DFT results

Compound	Symmetry	Case	Method	Result
MgP2	Pna21	-	GLLB-SC	theoretical E_gap 2.4 eV
Pt2Cu13	P-1	(001) facet, 10.9 Å thin film	r2SCAN	mean nearest-neighbour (NN) spacing 2.485 Å; slab thickness between the outermost nuclei 9.574 Å; closest atom–atom distance 2.437 Å
Fe6B2Si	Immm	-	r2SCAN	DOS within ~0.4 eV of EF 0.589 states/eV per atom; spin polarization near the Fermi level -36.39 %; maximum site-projected spin moment 2.580 μ_B
Mg3Y3IrZn2	P-62m	(10-10) surface, 18.5 Å film	PBEsol	work function φ 3.1 eV
NiAgCu2	R-3m	(11-20) facet, 6.6 Å thin film	r2SCAN	DOS within ~0.2 eV of EF 0.576 states/eV per atom
Al2GeS	I-42d	(110) surface, 9.9 Å film	LDA	theoretical E_gap 0.5 eV
CuSnBiTe3	P21/m	(010) facet, 4.2 Å thin film	HSE06	theoretical E_gap 1.5 eV
Au2Cu8Si	C2/m	-	SevenNet-l3i5 (machine-learned potential)	cell volume per atom 13 Å3/atom